Calculated properties

33R-SiC, +1% biaxial strain parallel to (11-20) by PBEsol => strain component in the direction normal to (11-20) -0.326 %
delafossite YCuO2 (R-3m), -1% biaxial strain in the (11-20) plane by r²SCAN => strain component in the direction normal to (11-20) 0.871 %
Ba3Sc2ZrO9 (P-3m1), +3% biaxial strain parallel to (11-20) by r²SCAN => strain component in the direction normal to (11-20) -2.310 %
wurtzite CdS (P63mc), +1.5% biaxial strain in the (11-20) plane by r²SCAN => strain component in the direction normal to (11-20) -1.659 %
Ti6O (P-31m), +2% biaxial strain in the (11-20) plane by r²SCAN => strain component in the direction normal to (11-20) -1.712 %
CdZn3Se4 (R3m), +2.4% biaxial strain in the (11-20) plane by HSE06 => strain component in the direction normal to (11-20) -1.745 %
InAlSb2 (P3m1), +3% biaxial strain parallel to (11-20) by r²SCAN => strain component in the direction normal to (11-20) -1.675 %
Ga3VO7 (R3m), +2% biaxial strain parallel to (11-20) by r²SCAN => strain component in the direction normal to (11-20) -2.045 %
In3BN3P (P3m1), +2% biaxial strain parallel to (11-20) by r²SCAN => strain component in the direction normal to (11-20) -1.331 %
Zr2InN (P63/mmc), -1% biaxial strain in the (11-20) plane by r²SCAN => strain component in the direction normal to (11-20) 0.719 %
RuNi2Cu (P-6m2), -0.5% biaxial strain parallel to (11-20) by r²SCAN => strain component in the direction normal to (11-20) 0.434 %
CsSrCO3F (P-6m2), +0.75% biaxial strain parallel to (11-20) by r²SCAN => strain component in the direction normal to (11-20) -0.533 %
Ni3In2Ge (P6/mmm), -1.6% biaxial strain in the (11-20) plane by PBEsol => strain component in the direction normal to (11-20) 1.607 %
TaW4 (R-3m), +1% biaxial strain parallel to (11-20) by r²SCAN => strain component in the direction normal to (11-20) -0.915 %
Hg4Se3Te (R3m), +2.4% biaxial strain parallel to (11-20) by r²SCAN => strain component in the direction normal to (11-20) -2.356 %
HfTiSn2C4 (P3m1), -2% biaxial strain parallel to (11-20) by r²SCAN => strain component in the direction normal to (11-20) 1.666 %